[RPBE] Nb6 Zn7(0001) surface (#166): DFT-RPBE adsorption energy E_ad of molecularly adsorbed CO = -2.06 eV
[RPBE] Au1 Y2 Zn16(0001) surface (#160): DFT-RPBE adsorption energy E_ad of molecularly adsorbed CO = -0.65 eV
[RPBE] B1 Hf4 N2(001) surface (#63): DFT-RPBE adsorption energy E_ad of molecularly adsorbed CO = -2.42 eV
[RPBE] Yb3PbO (Pm-3m), (100) surface: DFT-RPBE adsorption energy E_ad of molecularly adsorbed CO = -0.48 eV